Computed values

Ti4CN3 (space group R-3m) was studied in DFT-r2SCAN, where its electrons per atom (filled shells, Ti 3d) equals 2.5, its band centre from the Fermi level (filled shells, Ti 3d) equals -4.01 eV, its electrons per atom (filled shells, C 2p) equals 3.4, its band centre from the Fermi level (filled shells, C 2p) equals -3.79 eV, its electrons per atom (filled shells, N 2p) equals 4.2 and its band centre from the Fermi level (filled shells, N 2p) equals -5.37 eV.